Simulation summary

Compound & Symmetry & System & Functional & CBM depth below vacuum [eV] \\
\hline
Cd2ZnTe3 & Cc & (010) surface, 6.7 Å film & vdW-DF2 & 4.2 \\
In2GaP2Sb & I-4m2 & (100) surface, 10.5 Å film & PBEsol+D3(BJ) & 4.2 \\